{"formula": "Si₂Cl₆ on bare C-type (bixbyite) In₂O₃(111)", "case": "molecularly adsorbed at 0.56 per nm²", "xc": "rev-vdW-DF2//r²SCAN+rVV10", "remark": "not checked against measurements; at best metastable, as a reacted form is lower in r2SCAN+rVV10", "E_slab+ads − E_slab − E_ads,free [eV]": -0.77}
{"formula": "SiH3(NMe2) adsorbed on bare Si(100), with buckled dimers (p(2×2))", "case": "molecularly adsorbed at 0.85 per nm²", "xc": "RPA+rSE@PBEsol//r²SCAN+rVV10", "remark": "not checked against measurements; at best metastable, as a reacted form is lower in r2SCAN+rVV10", "E_slab+ads − E_slab − E_ads,free [eV]": -1.75}
{"formula": "atomic Cl adsorbed on hydroxylated α-Al2O3(0001), with 5.1 terminal OH and 5.1 bridging OH per nm²", "case": "adsorbate density 0.73 nm^-2", "xc": "ωB97M-V//r²SCAN+rVV10", "remark": "not checked against measurements", "E_slab+ads − E_slab − E_ads,free [eV]": -0.59, "E(adsorbate/surface) − E(surface) − ½E(Cl₂) [eV]": 0.66}
{"formula": "InMe3 adsorbed on hydroxylated monoclinic HfO2(001), with 7.6 bridging OH per nm²", "case": "coverage 0.95 per nm², intact", "xc": "RPBE-D3//r²SCAN+rVV10", "remark": "not checked against measurements", "E_slab+ads − E_slab − E_ads,free [eV]": -0.87}
{"formula": "adsorbed SiH₃Cl on Ni–Si-terminated NiSi(010) (lattice constants ordered b < a < c)", "xc": "RPBE//rev-vdW-DF2", "remark": "the same calculation in rev-vdW-DF2 missed its lab check; some starts fell apart, so it may be short-lived", "chemisorption or physisorption energy (negative if bound) [eV]": -0.22, "formation energy taking SiH₄(g), HCl(g) and H₂(g) as reference states [eV]": -0.90}
{"formula": "AlMe2Cl adsorbed on bare hexagonal La2O3(0001)", "case": "molecularly adsorbed at 0.83 per nm²", "xc": "RPA+rSE@PBEsol//r²SCAN+rVV10", "remark": "not checked against measurements; counts from the monomer, though the vapour can be largely dimers", "E_slab+ads − E_slab − E_ads,free [eV]": -2.66}
{"formula": "GaEt3 adsorbed on α-quartz SiO2(0001) with 9.7 geminal silanols per nm²", "case": "coverage 0.70 per nm², intact", "xc": "rev-vdW-DF2//r²SCAN+rVV10", "remark": "the same calculation in r2SCAN+rVV10 missed its lab check", "E_slab+ads − E_slab − E_ads,free [eV]": -0.68}
{"formula": "cyclo[C(CH3)CH2CH2CH2CH] adsorbed on Si-terminated ZrSi2(021) (axes c < a < b)", "xc": "RPBE//rev-vdW-DF2", "remark": "the same calculation in rev-vdW-DF2 missed its lab check", "chemisorption or physisorption energy (negative if bound) [eV]": 0.25, "reaction energy of formation from gaseous CH₄ and gaseous H₂ [eV]": 6.22}
{"formula": "(2,4-dimethylpentadienyl)(ethylcyclopentadienyl)ruthenium adsorbed on Ru(0001), with a full layer of H in fcc hollows", "case": "molecularly adsorbed at 0.99 per nm²", "xc": "rev-vdW-DF2", "remark": "not checked against measurements", "E_slab+ads − E_slab − E_ads,free [eV]": -0.82}
{"formula": "HCl adsorbed on bare anatase TiO2(101)", "case": "coverage 0.86 per nm², intact", "xc": "rev-vdW-DF2//r²SCAN+rVV10", "remark": "not checked against measurements", "E_slab+ads − E_slab − E_ads,free [eV]": -0.49}
{"formula": "H₂O/H:4H-SiC(0001̄), with each top-layer C bonded to a single H", "case": "molecularly adsorbed at 1.02 per nm²", "xc": "rev-vdW-DF2//r²SCAN+rVV10", "remark": "not checked against measurements", "E_slab+ads − E_slab − E_ads,free [eV]": -0.13}
{"formula": "SiH2Cl2 adsorbed on amorphous Si2N2O with 1.7 NH2, 3.4 OH and 3.4 NH per nm²", "case": "coverage 0.85 per nm², intact", "xc": "rev-vdW-DF2//r²SCAN+rVV10", "remark": "not checked against measurements; one small patch, and a learned potential made the glass; the surface is metastable, as it has a lower form", "E_slab+ads − E_slab − E_ads,free [eV]": -0.46}
{"formula": "W(NtBu)2(NMe2)2 adsorbed on β-Si3N4(0001) with 6.0 NH2 and 6.0 NH per nm²", "case": "molecularly adsorbed at 0.67 per nm²", "xc": "r²SCAN+rVV10", "remark": "not checked against measurements", "E_slab+ads − E_slab − E_ads,free [eV]": -0.83}
{"formula": "NO adsorption complex on hydroxylated rutile SnO₂(110) (4.7 terminal OH/nm², 4.7 bridging OH/nm²)", "case": "molecularly adsorbed at 0.78 per nm²", "xc": "RPBE-D3//r²SCAN+rVV10", "remark": "not checked against measurements; the gap nearly closes, so it's sensitive to the cell and method; depends on the slab's thickness", "E_slab+ads − E_slab − E_ads,free [eV]": -0.22}
{"formula": "NH3 adsorbed on bare InAs(110)", "case": "coverage 0.64 per nm², intact", "xc": "RPBE-D3//r²SCAN+rVV10", "remark": "the same calculation in r2SCAN+rVV10 missed its lab check", "E_slab+ads − E_slab − E_ads,free [eV]": -0.92}
{"formula": "CH₂CHOH/Mo(110) adsorption system", "xc": "rev-vdW-DF2", "remark": "this method missed its lab check", "chemisorption or physisorption energy (negative if bound) [eV]": -1.85, "formation energy taking CH₄(g), H₂O(g) and H₂(g) as reference states [eV]": 1.10}